Computed values

Task: estimate the a learned potential, on a structure that the potential relaxed and DFT didn't result for Mg₃In₆Sn₂O₁₆ (R3̄m).
Answer: V_MLIP (MLIP-relaxed geometry, not DFT-relaxed) 13.06 A^3/atom, E_f (MLIP energy and geometry, not DFT-relaxed) -2.044 eV per atom and ML-potential decomposition energy (negative if stable, structure relaxed by the potential and not by DFT) 163 meV per atom

Task: estimate the a learned potential, on a structure that the potential relaxed and DFT didn't result for Os2ZrGa (Fm-3m).
Answer: V_MLIP (MLIP-relaxed geometry, not DFT-relaxed) 15.56 A^3/atom, E_f (MLIP energy and geometry, not DFT-relaxed) -0.284 eV per atom and ML-potential decomposition energy (negative if stable, structure relaxed by the potential and not by DFT) 155 meV per atom

Task: estimate the a learned potential, on a structure that the potential relaxed and DFT didn't result for Pr₃Pd₆Ga₂ (Im3̄m).
Answer: V_MLIP (MLIP-relaxed geometry, not DFT-relaxed) 19.33 A^3/atom, E_f (MLIP energy and geometry, not DFT-relaxed) -0.856 eV per atom and ML-potential decomposition energy (negative if stable, structure relaxed by the potential and not by DFT) 29 meV per atom

Task: estimate the a learned potential, on a structure that the potential relaxed and DFT didn't result for Pr₃Pd₆In₂ (Im3̄m).
Answer: V_MLIP (MLIP-relaxed geometry, not DFT-relaxed) 20.49 A^3/atom, E_f (MLIP energy and geometry, not DFT-relaxed) -0.802 eV per atom and ML-potential decomposition energy (negative if stable, structure relaxed by the potential and not by DFT) 43 meV per atom